According to DFT (PBEsol), ZnV3 (space group Pmm2) (remark: doubtful) has a ⟨v_F⟩ of 2.388 10⁵ m/s. At the r2SCAN meta-GGA level, MgAgAs-type NiErSb ((001)-plane biaxial strain: -1.5%) shows a ⟨v_F⟩ of 1.153 10⁵ m/s and a max. atomic spin moment m_s of 2.890 Bohr magnetons. At the PW91 level, CuW3 (space group Fm-3m) (remark: doubtful) shows a ⟨v_F⟩ of 2.474 10⁵ m/s. According to DFT-LDA, ordered W0.5Mo0.5Ni (space group Pmm2) (remark: doubtful) has a ⟨v_F⟩ of 3.320 10⁵ m/s. At the DFT (PBE) level, MnTe (manganese telluride) (space group P63/mmc) (under 3 GPa) shows a ⟨v_F⟩ of 3.074 10⁵ m/s and a max. atomic spin moment m_s of 3.495 Bohr magnetons. When MnTe (NiAs type, P63/mmc) at ambient pressure is measured, the ordered moment is 5 μB (for Mn). According to DFT (PBE), ordered AgCd0.5Mg0.5 (space group P4/mmm) (remark: doubtful) has a ⟨v_F⟩ of 13.26 10⁵ m/s. At the MS2 level, ordered Hf0.5Ti0.5Ge (space group Cmmm) (remark: doubtful) shows a ⟨v_F⟩ of 4.379 10⁵ m/s. According to DFT (PBE), AgCuAl (space group R3m) has a ⟨v_F⟩ of 9.625 10⁵ m/s.